Computed values

crystal & symmetry & functional & remark & magnetic moment [μB per atom] \\
\hline
Cd2OCl2 & Fddd & r2SCAN+rVV10 & - & 0.00 \\
tetragonal strontium gallium tantalum oxide (Sr$_{2}$GaTaO$_{6}$) & I4/m, #87 & r2SCAN & - & 0.00 \\
orthorhombic BMn$_{3}$N & Cmcm, #63 & r2SCAN & - & 0.00 \\
orthorhombic AgAsMoO$_{6}$ & Pnma, #62 & r2SCAN & - & 0.00 \\
monoclinic intermetallic CsPdSn & P2$_{1}$/m, #11 & r2SCAN & - & 0.00 \\
monoclinic potassium zirconium tin telluride (K$_{2}$ZrSnTe$_{4}$) & C2/c, #15 & r2SCAN+rVV10 & - & 0.00 \\
orthorhombic CN$_{2}$Pb$_{3}$S$_{2}$ & Cmc2$_{1}$, #36 & r2SCAN+rVV10 & - & 0.00 \\
trigonal strontium nickel silicide (Sr$_{2}$Ni$_{5}$Si$_{3}$) & P-3m1, #164 & r2SCAN+rVV10 & - & 0.00 \\
hexagonal vanadium gallium carbide (V$_{3}$GaC$_{2}$) & P6$_{3}$/mmc, #194 & r2SCAN & - & 0.00 \\
TaTe3 & P21/m & r2SCAN+D4 & - & 0.00 \\
rhombohedral BN$_{2}$Rb$_{3}$ & R-3c, #167 & r2SCAN & - & 0.00 \\
orthorhombic BrLaSe & Pca2$_{1}$, #29 & r2SCAN+rVV10 & - & 0.00 \\
monoclinic sodium zinc bromide (Na$_{2}$ZnBr$_{4}$) & Pc, #7 & r2SCAN+rVV10 & - & 0.00 \\
trigonal titanium iron osmium silicide (TiFeOsSi) & P3m1, #156 & r2SCAN & - & 0.00 \\
B1 AgBr & - & optB86b-vdW & - & 0.00 \\
2H-NbTe$_{2}$ & P6$_{3}$/mmc, #194 & r2SCAN+rVV10 & the magnetic order is undecided & 0.00 \\